| formula | case | method | remark | surface energy (mean of both faces, relative to the crystal and free HF at 0 K) [J/m2] | energy relative to the bulk monoclinic (P21/c) phase and free HF at 0 K [meV per cation] | energy of the crystal that it was cut from relative to the bulk monoclinic (P21/c) phase [meV per cation] | energy change from the bare film (per HF taken up, negative if favorable) [eV] |
|---|---|---|---|---|---|---|---|
| Pca2_1 ZrO₂ (010) slab in vacuum (6 cation layers) | polar axis ∥ c, double-sided HF adsorption at 1 per 27 Å² per face | one-shot HSE06 on r2SCAN+rVV10 orbitals and geometries | not checked against measurements | 0.45 | 187.5 | 62.4 | -2.175 |